Simulation summary

We ran DFT-HSE06 on the sodium copper sulfide NaCu$_{5}$S$_{3}$ (P6$_{3}$22) and found that its calculated band gap is 0.0 eV. Experimentally, it has an optical gap of 0.49 eV (hydrothermally synthesised, diffuse reflectance). We ran an optimally tuned hybrid with spin-orbit coupling on HfAs2O6F2 (P-3) and found that its calculated band gap is 8.3 eV. We ran DFT-HSE06 on F1 O3 Se1 Sm1 (P2₁/m) (remark: 4f levels left out) and found that its calculated band gap is 5.6 eV. We ran DFT-HSE06 on the barium yttrium aluminum selenide BaYAlSe$_{4}$ (P2$_{1}$) and found that its calculated band gap is 2.5 eV. When magnesite (MgCO3) (R-3c) is calculated with an optimally tuned hybrid, the calculated band gap is 9.3 eV. We ran DFT-r2SCAN on H$_{4}$I$_{7}$N (R3m) and found that its calculated band gap is 1.3 eV. We ran DFT-r2SCAN on LaMgO$_{6}$OsPb (R3) and found that its calculated band gap is 1.2 eV. We ran r2SCAN+rVV10 on Bi$_{2}$Ge$_{5}$Sn$_{2}$Te$_{10}$ (R3m) and found that its calculated band gap is 0.3 eV. We ran DFT-HSE06 on AgP4Br (P21) and found that its calculated band gap is 1.1 eV. We ran DFT-HSE06 on the thallium aluminum telluride TlAl$_{3}$Te$_{5}$ (P2$_{1}$/m) and found that its calculated band gap is 0.8 eV. When TmScO3 (R32) is calculated with DFT-HSE06 (remark: 4f levels left out), the calculated band gap is 6.3 eV. We ran DFT-HSE06 on AlCuSe$_{4}$Si (I$\bar{4}$) and found that its calculated band gap is 3.1 eV. When the rubidium barium chloride Rb$_{2}$BaCl$_{4}$ (I4/mmm) is calculated with r2SCAN+rVV10, the calculated band gap is 5.0 eV. When chalcopyrite BeN$_{2}$Si (I$\bar{4}$2d) is calculated with DFT-PBE, the calculated band gap is 3.6 eV. When tellurantimony (Sb$_{2}$Te$_{3}$) is calculated with DFT-HSE06, the calculated band gap is 0.4 eV. Experimentally, it has a band gap of 0.3 eV (300 K). When Li2SiF6 (P-31m) is calculated with DD-r2SCANH, the calculated band gap is 15.8 eV. We ran DFT-HSE06 on La2ZrS5 (C2/c) and found that its calculated band gap is 1.6 eV. We ran DFT-r2SCAN on HNaO$_{4}$Rh$_{2}$ (P2$_{1}$/m) and found that its calculated band gap is 1.6 eV. We ran DFT-r2SCAN on LiLuTe2 (P-3m1) and found that its calculated band gap is 1.5 eV. We ran DFT-HSE06 on the lead sulfide PbS (P4/nmm) and found that its calculated band gap is 1.1 eV. Experimentally, PbS (phase not stated) has a band gap of 0.41 eV (direct, bulk). We ran DFT-HSE06 on Na2Pb(CO3)2 (R-3) and found that its calculated band gap is 4.7 eV. We ran r2SCAN+D4 on Br$_{3}$C$_{3}$N$_{3}$O$_{3}$ (Cm) and found that its calculated band gap is 2.9 eV. We ran DFT-r2SCAN on Na2CaZnAs2 (Pmc21) and found that its calculated band gap is 0.7 eV. We ran DFT-HSE06 on SBr2 (Cc) and found that its calculated band gap is 2.1 eV. When Ca$_{6}$MgTl$_{2}$ intermetallic (Immm) is calculated with DFT-r2SCAN, the calculated band gap is 0.0 eV. We ran DFT-r2SCAN on Fe2PdSi (F-43m) and found that its calculated band gap is 0.0 eV. We ran r2SCAN+U on NiAlCrO4 (P4122) and found that its calculated band gap is 3.6 eV. We ran DFT-HSE06 on the cesium thorium molybdenum oxide Cs$_{2}$ThMoO$_{6}$ (Fm$\bar{3}$m) and found that its calculated band gap is 3.2 eV. When PbHf(BO3)2 (R-3) is calculated with DFT-HSE06, the calculated band gap is 5.6 eV. When the cesium lithium zinc selenide CsLi$_{3}$Zn$_{2}$Se$_{4}$ (P$\bar{3}$m1) is calculated with DFT-HSE06, the calculated band gap is 2.2 eV. When the barium zinc oxide BaZnO$_{2}$ (Pnma) is calculated with r2SCANh, the calculated band gap is 3.6 eV. When the aluminum arsenide AlAs is calculated with DFT-HSE06, the calculated band gap is 2.1 eV. Experimentally, it has a band gap of 2.15 eV (zincblende, 300 K, indirect).